{"formula": "aqueous conversion of [ReO3(C3H3O4)(H2O)2] (distorted octahedral, singlet, ligand bound by 1 carboxyl O, protonated at carboxyl O) to [ReO3(C3H4O4)(OH)] (trigonal bipyramidal, singlet, ligand bound by 1 carboxyl O, protonated at carboxyl O ×2)", "case": "balanced by liquid water; ligand, in any protonation state: malonate", "xc": "ωB97M-V/SMD//B3LYP-D4 with no outer waters", "remark": "not checked against measurements", "change in standard Gibbs free energy at 25 °C [kJ/mol]": -11.5}
{"formula": "aqueous conversion of [Sn(HPO4)(OH)(H2O)]⁻ (trigonal pyramidal, singlet, ligand bound by 1 phosphoryl O, protonated at phosphoryl O) to [Sn(H2PO4)(OH)2]⁻ (trigonal pyramidal, singlet, ligand bound by 1 phosphoryl O, protonated at phosphoryl O ×2)", "case": "balanced by liquid water; ligand, in any protonation state: phosphate", "xc": "ωB97M-V/SMD//B3LYP-D4 with 12 explicit outer waters and a learned potential's vibrations", "remark": "not checked against measurements; unsure by about 10 kJ/mol", "change in standard Gibbs free energy at 25 °C [kJ/mol]": 7.0}
{"formula": "aqueous conversion of [Cu(NH3)5(H2O)]³⁺ (octahedral, triplet) to [Cu(NH3)5]³⁺ (square pyramidal, singlet)", "case": "balanced by liquid water", "xc": "ωB97M-V/SMD//B3LYP-D4 with no outer waters", "remark": "not checked against measurements", "change in standard Gibbs free energy at 25 °C [kJ/mol]": 11.4}
{"formula": "aqueous conversion of [Ba(C2H6O7P2)(H2O)7] (tricapped trigonal prismatic, singlet, ligand bound by 2 phosphoryl O, protonated at alcohol O and phosphoryl O ×2) to [Ba(C2H6O7P2)(H2O)5] (dodecahedral, singlet, ligand bound by 1 alcohol OH and 2 phosphoryl O, protonated at coordinated alcohol O and phosphoryl O ×2)", "case": "balanced by liquid water; ligand, in any protonation state: 1-hydroxyethane-1,1-diphosphonate", "xc": "r²SCAN-D4/SMD//B3LYP-D4 with no outer waters", "remark": "not checked against measurements", "change in standard Gibbs free energy at 25 °C [kJ/mol]": -9.9}